Computed values

[r2SCAN+rVV10] AsGaSi2Te6 (No. 146): density = 5.50 g/cm³, energy above competing phases = 25 meV/atom, cohesive energy = 3.20 eV/atom
[HSE06] andalusite (Al2O5Si), temperature: 600: lattice thermal conductivity along c at 600 K by the Boltzmann equation in HSE06 = 6.85 W/(m K)
[r2SCAN+rVV10] PrRbS2 (No. 166) (remark: 4f moments left out): net magnetic moment = 0.00 μB per atom
[linear response in r2SCAN] Ga5Rh (No. 140), spin-orbit: if heavy: electron-phonon coupling λ = 0.96
[r2SCAN] full-Heusler Fe2TiGe (Fm-3m): formation energy = -0.29 eV per atom
[r2SCAN+U] Cu3GeNa6O12Ti2 (No. 7): lowest optical vibration at Γ = 49 cm⁻¹
[HSE06] half-Heusler LiMgSb (F-43m): density-of-states mass of the electrons in HSE06 = 0.65 mₑ, complexity factor of the electrons in HSE06 = 3.2, electron mass in HSE06, in the lightest direction = 0.30 mₑ, electron mass in HSE06, in the heaviest direction = 0.30 mₑ, least vertical distance from the electrons' band to the next, near its edge, in HSE06 = 0.95 eV, assured complexity factor of the electrons in HSE06 = 3.2
[r2SCAN] L10-ordered GaMn, (201) face: work function = 4.33 eV
[HSE06 with spin-orbit coupling where it matters, at 300 K] Ag3HgO4P (No. 1), carriers: holes: density-of-states mass of the holes in HSE06 = 3.44 mₑ
[r2SCAN] CsMn4O8 (Cm): formation energy = -2.02 eV per atom
[r2SCAN] AcLa2Po3 (No. 71): width of the hyperbolic range of photon energy = 0.00 eV, chroma C* = 22, lightness L* = 44, redness a* = 21, yellowness b* = -6, least plasma energy over polarisations = 3.96 eV
[r2SCAN] LiNbZn6 (Fm-3m) (remark: the magnetic order is undecided): largest atomic moment = 0.19 μB, magnetisation = 0.03 T, size of the spin polarisation at Fermi level = 31 %, lead of parallel spins over the best other order = 1.5 meV per magnetic atom